Simulation summary

According to r²SCAN, CdNi6Ta in P4/mmm, #123 has an E_form of -0.1 eV per atom.